DFT results

With r²SCAN, we obtain for a (101̄0)-oriented surface of yttrium oxycyanamide [P3̄m1] (top layer half a layer of CN₂, then YO, from the bulk band edges) an ionisation energy of 5.97 eV. Calculations on a (132)-oriented surface of MgS₃Zn₂ [Imm2] (top layer MgS3Zn2, then MgS3Zn2, from the bulk band edges) with HSE yield an E_vac − E_CBM of 3.22 eV. With HSE, we obtain for the (Sn_In–S_P) defect complex in cubic indium phosphide [F4̄3m] an Eb (energy cost of separating the pair) for S_P• + Sn_In• ⇌ (S_P-Sn_In)•• of -0.57 eV and an Eb (energy cost of separating the pair) for S_P• + Sn_In• + 2 e⁻ ⇌ (S_P-Sn_In)× of -0.08 eV. Calculations on a (001)-oriented surface of B₂BaMg₂O₆ [P1̄] (top layer MgO, then B) with r²SCAN yield an outward displacement of the outermost O atoms relative to the slab centre of -1.05 angstrom and an outward displacement of the outermost Mg atoms relative to the slab centre of -0.28 angstrom. Calculations on V_O× in calcium selenate [Cmce] (at (0, 0.04, 0.79), Wyckoff 8f, μ_O at the O-rich limit) with r²SCAN yield a defect formation enthalpy ΔHf of 1.34 eV. With r²SCAN, we obtain for a (111)-oriented surface of Heusler GeMnNi₂ (top layer half a layer of Mn, then Ni) a vacuum work function of 3.82 eV. Calculations on a (100)-oriented surface of ordered BaHf₀.₂₅Ti₀.₇₅O₃ [I4mm] (top layer Ba₄O₄, then HfTi₃O₈, from the bulk band edges) with r²SCAN yield an ionisation energy of 3.18 eV. Calculations on the (11-1) surface of InPO4·2H2O [P21/c] (ending in half a plane of H over H (out of O2H), 2 O (out of O2H), half a plane of H and 3 O, from the bulk band edges) with r²SCAN yield an ionisation energy of 7.94 eV. With r2SCAN with HSE06 band edges, we obtain for Al_Zr in O₈Sr₂Zr₃ [C2/m] (Wyckoff 2a (0, 0, 0), at the chemical potential limit that most favors the defect) (remark: further charges may be stable) an E_form at the VBM (q = +1) of 0.86 eV, an E_form at the VBM (q = 0) of 2.11 eV and an E_form at the VBM (q = -1) of 3.52 eV. With r2SCAN+rVV10 with HSE06 band edges, we obtain for O_As in As₂₂Ba₁₃Si₆Sn₈ [I4̄2m] (8g site at (0.19, 0, 0.5), under growth conditions most favorable to the defect) (remark: further charges may be stable) a ΔHf (EF = E_VBM + Eg/2) of 1.34 eV. With PBE0, we obtain for As on Si's site next to Mg on Si's site in alpha-quartz SiO2 [P3221] an Eb (energy cost of separating the pair) for As_Si• + Mg_Si′ ⇌ (As_Si-Mg_Si)× of 1.75 eV and an Eb (energy cost of separating the pair) for As_Si• + Mg_Si′′ ⇌ (As_Si-Mg_Si)′ of 2.66 eV. Calculations on a random alloy of Zr3Nb3Ni16Ge7 [Fm-3m] with r²SCAN yield a mixing energy of -1.0 meV atom⁻¹, a regular-solution coefficient of the mixing energy of -0.019 eV per shared site, a D_calc of 8.82 g cm⁻³ and a unit-cell volume increase over the Vegard value of 0.0 %. With HSE, we obtain for a disordered solid solution of GdGa₀.₃₇₅Al₀.₆₂₅O₃ [Pnma] a theoretical E_gap of 6.93 eV. With r2SCAN+U+rVV10, we obtain for Br₄Cl₃SV₃ [Cm] an E_exfol of 13.9 meV Å⁻², an E_exf per atom of 57 meV atom⁻¹, a work function difference ΔΦ between the two faces of the monolayer of 0.14 eV, a monolayer thickness between outermost atomic centers of 2.91 angstrom and an interlayer spacing in the crystal of 5.94 angstrom. With r²SCAN, we obtain for a (101̄0)-oriented surface of beryllium selenide [P6₃/mmc] (top layer Se, then 2 Be, from the bulk band edges) an E_vac − E_CBM of 4.99 eV. Calculations on Yᵢ in yttrium carbodiimide [R3̄c] with r2SCAN with HSE06 band edges yield an E_ZPL (electron capture, initial charge +2) of 2.63 eV, a reorganization energy for electron capture by the q = +2 defect of 1.52 eV, a mean energy of the phonons coupled to electron capture by a center of charge +2 of 28 meV, a Huang–Rhys factor S (lower bound, electron capture, q = +2) of 54.4, a classical nonradiative multiphonon (NMP) barrier for electron capture in charge state +2 of 0.20 eV and a peak emission energy Eem for electron capture at charge +2 (if radiative) of 1.11 eV. Calculations on the (Zn_Ga–Ti_Ga) defect complex in monoclinic gallium(III) oxide with r²SCAN yield an Eb (energy cost of separating the pair) for Ti_Ga• + Zn_Ga• ⇌ (Ti_Ga-Zn_Ga)•• of -0.12 eV, an Eb (energy cost of separating the pair) for Ti_Ga• + Zn_Ga× ⇌ (Ti_Ga-Zn_Ga)• of 0.21 eV, an Eb (energy cost of separating the pair) for Ti_Ga• + Zn_Ga′ ⇌ (Ti_Ga-Zn_Ga)× of 0.61 eV and an Eb (energy cost of separating the pair) for Ti_Ga× + Zn_Ga′ ⇌ (Ti_Ga-Zn_Ga)′ of 0.10 eV. Calculations on Sb_S in CoS₃Sb [Pnma] (Wyckoff 4c, x = 0.5, y = 0.25, z = 0.6, in the chemical potential limit that most favors the defect) with r2SCAN with HSE06 band edges (remark: further charges may be stable) yield an E_form at the VBM (q = -1) of 2.47 eV. With r2SCAN+rVV10, we obtain for a (201)-oriented surface of thallium(I) fluoride [Pbcm] (top layer Tl, then F) a mean in-plane tensile surface stress of 0.1 N/m. Calculations on Pm_Bi in AgBi₃O₁₀P₂ [P1] (1a site (0.43, 0.19, 0.73), in equilibrium with the host's decomposition products) with r2SCAN with HSE06 band edges (remark: further charges may be stable) yield an E_form at the VBM (q = 0) of 0.30 eV. Calculations on C_N in w-boron nitride (in the growth regime where the defect forms most readily) with r2SCAN with HSE06 band edges yield an E_form at the VBM (q = +1) of 2.74 eV, an E_form at the VBM (q = 0) of 2.34 eV and an E_form at the VBM (q = -1) of 3.52 eV. Calculations on Oᵢ in A-type dysprosia with HSE (remark: 4f levels left out) yield a (0/2-) transition level above the valence band of 2.63 eV and a (0/2-) transition level below the conduction band of 3.12 eV. Calculations on the (V_O–Ta_Zr) defect complex in monoclinic zirconium dioxide [P2₁/c] with r²SCAN yield a (3+/2+) triple donor level above the valence band of 2.61 eV, a (2+/+) double donor level above the valence band of 2.92 eV, a (+/0) donor level above the valence band of 3.64 eV, a (0/-) acceptor level above the valence band of 4.05 eV and a (-/3-) transition level above the valence band of 4.36 eV. With r2SCAN with HSE06 band edges, we obtain for V_Zn in ordered Mg₀.₅Zn₀.₅Se₀.₅S₀.₅ [R3m] (remark: further charges may be stable) a number of unpaired electrons (q = +2) of 0.00, a number of unpaired electrons (q = -1) of 1 and a number of unpaired electrons (q = -2) of 0.00. With r2SCAN with HSE06 band edges, we obtain for Mg_Y in AlO₆Y₃ [Cmc2₁] (on the 8b lattice site at 0.19, 0.39, 0.04) a (0/-) acceptor level above the valence band of 1.44 eV and a (0/-) acceptor level below the conduction band of 4.63 eV. With r²SCAN, we obtain for a (100)-oriented surface of zirconium(IV) sulfate [Pnma] (top layer O (out of 3 O), then O, O, half a layer of S, 2 O (out of 3 O) and S, from the bulk band edges) an E_vac − E_CBM of 5.53 eV. Calculations on the (V_O–Sn_In) defect complex in cubic indium(III) oxide with HSE yield an Eb (energy cost of separating the pair) for Sn_In• + V_O•• ⇌ (Sn_In-V_O)••• of -0.94 eV and an Eb (energy cost of separating the pair) for Sn_In• + V_O• + e⁻ ⇌ (Sn_In-V_O)• of -0.05 eV. Calculations on a (100)-oriented surface of BCaNRh [P4/nmm] (top layer BCaNRh, then BCaNRh) with r²SCAN yield a vacuum work function of 3.72 eV. Calculations on Snᵢ in cubic barium stannate [Pm3̄m] with DD-RSH-CAM (remark: further charges may be stable) yield a (+/0) donor level above the valence band of 3.70 eV and a (+/0) donor level below the conduction band of 0.00 eV. Calculations on Hᵢ in thorium oxyselenide [P4/nmm] with r2SCAN with HSE06 band edges yield a (+/-) transition level above the valence band of 1.22 eV and a (+/-) transition level below the conduction band of 0.39 eV. With r2SCAN+rVV10, we obtain for the (011) surface of Th(C2O4)2·2H2O [C2/c] (ending in 4 O over O) a surface energy per unit area of 0.52 J/m^2. With r2SCAN+rVV10 with HSE06 band edges, we obtain for interstitial Se in InAsSe3 [Cmc21] (in the growth that favours it most) an E_form at the VBM (q = +4) of 0.75 eV, an E_form at the VBM (q = +3) of 0.68 eV, an E_form at the VBM (q = +2) of 0.52 eV, an E_form at the VBM (q = +1) of 1.13 eV, an E_form at the VBM (q = 0) of 1.19 eV and an E_form at the VBM (q = -2) of 4.33 eV.